First-principles data

1. lanthanum ruthenium aluminum oxide (LaRu₂AlO₆) (Pmn2₁), (110) face, 8.9 Å thick film: hybrid DFT (HSE06) VBM depth below vacuum 4.30 eV